| Crystal | System | Method | Remark | IR intensity per cell with the field normal to the surface [km/mol] |
|---|---|---|---|---|
| α-cristobalite SiO2(101) with 4.9 single silanols per nm² | band of the O-H stretch of OH bonded to Al (one mode per cell) at the reacting site after the step Al-O-H* + Hf(NMe2)4 → Al-O-Hf(NMe2)3* + HNMe2 (earlier: AlMe3 monomer binds at O-H and loses Me as CH4, then H2O replaces the grafted group's Me with OH, releasing CH4 (twice)), 1.6 nm² cell | r2SCAN+rVV10 | not checked against measurements; the product may have lower forms | 15 |